formula & system & functional & remark & average chain tilt angle with respect to the surface normal [°] \\
\hline
adsorbate-free Ru(0001) surface & ordered monolayer of the sulfonic acid C6H6O3S (R-SO3H → RSO3* + ½ H2, R = phenyl), coverage 3.97 molecules nm⁻², 2 per surface cell & rev-vdW-DF2 & this kind of calculation missed its lab check; such tilts were far too large & 1 \\
2×1 reconstruction of Ge(100) with one H at each end of every dimer & ordered monolayer of the alkene C9H10 (Ge-H* + R-CH=CH2 → Ge-CH2CH2R*, R = benzyl), coverage 3.13 molecules nm⁻², 2 per surface cell & rev-vdW-DF2 & this kind of calculation missed its lab check; such tilts were far too large & 71 \\
adsorbate-free Re(0001) surface & ordered monolayer of the amine C4H11N (R-NH2 → RNH2*, R = butyl), coverage 4.36 molecules nm⁻², 2 per surface cell & rev-vdW-DF2 & this kind of calculation missed its lab check; such tilts were far too large & 19.5 \\
bare CoSi2(111), ending in a Si-Co-Si trilayer & ordered monolayer of the amine C12H27N (R-NH2 → RNH2*, R = dodecyl), coverage 5.47 molecules nm⁻², 2 per surface cell & rev-vdW-DF2 & this kind of calculation missed its lab check; such tilts were far too large; not every molecule is bonded to the surface & 37 \\